HSE06 with spin-orbit coupling where it matters, over all directions gives Ga<sub>4</sub>GeSb<sub>2</sub>Se (I-42m, #121) a m<sub>e</sub>* of 0.10 m_e. DFT-r2SCAN predicts that CaMgTl (P-62m, #189) has an enthalpy of formation of -0.39 eV atom⁻¹. DFT-r2SCAN gives MgTi<sub>2</sub>N<sub>3</sub> (Immm, #71) (spin-orbit: if heavy) a phonon-limited resistivity at 300 K along the most conductive direction (r2SCAN, with any spin-orbit correction) of 22.83 μΩ-cm, a ρ<sub>max</sub>/ρ<sub>min</sub> over directions (r2SCAN, SOC-corrected where applicable) of 1.57, a phonon-limited resistivity at 77 K from the Ziman formula (r2SCAN, including any spin-orbit correction) of 1.41 μΩ-cm, a phonon-limited TCR at 300 K of 0.473 % per K, a Drude relaxation time at 300 K (r2SCAN, with any spin-orbit correction) of 8.9 fs and a ħω_p (r2SCAN, incl. any SOC correction) of 4.57 eV. DFT-r2SCAN gives YNiSi<sub>2</sub>(110) surface (Cmcm, #63) (no spin) a vacuum work function of 3.25 eV. DFT-r2SCAN gives Cs<sub>2</sub>GeTe<sub>3</sub>O<sub>12</sub> (R-3m, #166) a modulus of rigidity of 93 GPa and an elastic modulus (E) of 228 GPa. isotropic Eliashberg theory in PBEsol predicts that Ca<sub>3</sub>Al<sub>2</sub>GeAs (Imm2, #44) has a superconducting critical temperature T<sub>c</sub> from the isotropic Eliashberg equations of 3.9 K. DFT-r2SCAN gives Li6Mg3Tl (P21/m) an atomic volume of 19.7 Å³ per atom. DFT-HSE06 predicts that Ge<sub>4</sub>Se<sub>9</sub> (Pca2<sub>1</sub>, #29) has a theoretical energy gap of 2.32 eV. PBEsol, with HSE06's band energies gives SnSe2 (R-3m) (remark: not converged) an electron mobility along the c axis of a tetragonal, trigonal or hexagonal crystal of 110 cm²/(V s). HSE06+D3 gives La4Pt2I3 (P-3m1) an atomic volume of 32.2 Å³ per atom. DFT-r2SCAN predicts that DyMg5Bi4 (P-3m1) (remark: 4f levels left out) has a theoretical energy gap of 0.00 eV. DFT-PBEsol predicts that YPt<sub>7</sub>Ge<sub>2</sub> (I4/mmm, #139) has an ω<sub>log</sub> of 11.9 meV and a λ⟨ω²⟩ of 39 meV². DFT-r2SCAN gives Zr<sub>4</sub>NiZn (P4/mmm, #123) an atomic volume of 19.4 Å³ per atom. DFT-HSE06 gives CuAlGeTe<sub>4</sub> (I-4, #82) a theoretical minimum direct energy gap of 1.46 eV, a bandgap calculated with spin–orbit coupling (SOC) of 0.71 eV, a ρ of 5.37 g cm⁻³ and an E<sub>hull</sub> (compound itself excluded from the hull) of 6 meV atom⁻¹. rev-vdW-DF2 gives Ho2O2(CN2) (P-3m1) (remark: 4f moments left out) a magnetic moment of 0.00 Bohr magnetons per atom. DFT-r2SCAN gives MgAl2GeN4 (I-42m) a r2SCAN phonon thermal conductivity in the a direction at 300 K from Boltzmann transport theory of 93.58 W/(m K), a κ<sub>L</sub> along b at 300 K (r2SCAN, phonon BTE) of 93.58 W/(m K), a lattice thermal conductivity κ<sub>L</sub> in the c direction at 300 K from the phonon BTE with the r2SCAN functional of 89.98 W/(m K), a r2SCAN BTE mean free path Λ<sub>50</sub> at 50% thermal conductivity accumulation at 300 K of 192.2 nm, a r2SCAN-BTE orientationally averaged lattice thermal conductivity at 300 K in the isotopically pure limit of 104.70 W/(m K) and a τ<sub>4ph</sub>⁻¹/τ<sub>tot</sub>⁻¹ for heat-carrying modes (r2SCAN-BTE, T = 300 K) of 1.5 %.